r2SCAN+rVV10 gives BaSrAuP in F-43m an energy above the ground-state hull of 67 meV atom⁻¹, a cohesive energy of 3.91 eV atom⁻¹, a density of 6.70 g/cm³ and an energy of formation including the spin-orbit interaction of -1.009 eV atom⁻¹.